Calculated properties

Sc₄GaBiN in No. 63
functional: DFT-r2SCAN
states at the Fermi level per eV per atom of its element (Sc 3d): 0.85
states at the Fermi level per eV per atom of its element (Ga 4s): 0.013
states at the Fermi level per eV per atom of its element (Ga 4p): 0.17
states at the Fermi level per eV per atom of its element (Bi 6s): 0.008
states at the Fermi level per eV per atom of its element (Bi 6p): 0.051
states at the Fermi level per eV per atom of its element (N 2p): 0.035

Ta6Mo5Si in Immm
functional: DFT-r2SCAN
colour CIELAB (L*): 80
colour CIELAB (a*): 1
colour CIELAB (b*): 2
colour CIELAB (C*): 2

Cs2CdZnSb2 in Ibam
functional: r2SCAN+rVV10
nearest neighbours (Zn–Sb): 2.80 Å
nearest neighbours (Cd–Sb): 2.96 Å
nearest neighbours (Cs–Sb): 3.68 Å

RbKAsH in No. 8
functional: r2SCAN+rVV10
distance to the next valence band: 0.06 eV